{"compound": "LaPdAgSi2", "space_group": "I-4m2, No. 119", "method": "r²SCAN", "interband ε2 (3 eV)": 10, "interband ε2 (5 eV)": 8.3}
{"compound": "FeZn2", "space_group": "Cmcm, No. 63", "method": "r²SCAN", "interband ε2 (3 eV)": 16, "interband ε2 (5 eV)": 10}
{"compound": "Ta2RhPt", "space_group": "Cmmm, No. 65", "method": "r²SCAN", "interband ε2 (3 eV)": 16, "interband ε2 (5 eV)": 13}
{"compound": "Pt4CuAl3", "space_group": "I4/mmm, No. 139", "method": "r²SCAN", "interband ε2 (0.5 eV)": 133, "interband ε2 (0.75 eV)": 72, "interband ε2 (1 eV)": 29, "interband ε2 (1.25 eV)": 19, "interband ε2 (1.5 eV)": 15, "interband ε2 (2 eV)": 11}
{"compound": "Hf2VAl", "space_group": "P4/mmm, No. 123", "method": "r²SCAN", "interband ε2 (3 eV)": 23, "interband ε2 (5 eV)": 8.7}
{"compound": "Sr2PdAgP2", "space_group": "P-6m2, No. 187", "method": "r²SCAN", "interband ε2 (0.5 eV)": 8.7, "interband ε2 (0.75 eV)": 16, "interband ε2 (1 eV)": 10, "interband ε2 (1.25 eV)": 0.74, "interband ε2 (1.5 eV)": 0.33, "interband ε2 (2 eV)": 4.6}
{"compound": "Y3Ru2Zn4", "space_group": "C2/m, No. 12", "method": "r²SCAN", "interband ε2 (3 eV)": 12, "interband ε2 (5 eV)": 5.9}
{"compound": "CrZn2Ga", "space_group": "P4/mmm", "method": "r²SCAN", "interband ε2 (0.5 eV)": 32, "interband ε2 (0.75 eV)": 27, "interband ε2 (1 eV)": 20, "interband ε2 (1.25 eV)": 28, "interband ε2 (1.5 eV)": 27, "interband ε2 (2 eV)": 25}